First-principles data

According to HSE06, AuKO8Re2 (I-4) has a calculated band gap of 2.8 eV.

According to r²SCAN, zeta′-Au5Sn (+1.5% equibiaxial strain in (0001), other strain components zero) has a calculated band gap of 0.0 eV. As measured, unstrained Au5Sn (R32) has a band gap of 0 eV (a metal, no gap).